Calculations on HgSnSeTe in P63mc (at 3 GPa) with r2SCAN+rVV10 yield a change in volume of -9.752 %.